Simulation summary

1. Si, Pt(Si)-B(Si), charge 0, spin 1/2, about C3v symmetry, nucleus: Si with 1 B at 2.07 Å and 3 Si at 2.38 to 2.40 Å, 2.07 Å from the atom with the most spin, mean of 3 alike: HSE06 (remark: rough, as it's sensitive to the k-mesh; the isotropic part lacks core polarization) eigenvalue of A(²⁹Si) closest to zero 13.6 MHz, intermediate-magnitude principal value of the ²⁹Si hyperfine tensor 14.4 MHz, ²⁹Si principal hyperfine coupling constant of largest magnitude 15.9 MHz